{"compound": "MgZrBi", "space_group": "P4/nmm", "method": "r2SCAN", "plasma energy (a) [eV]": 3.5, "plasma energy (c) [eV]": 0.62}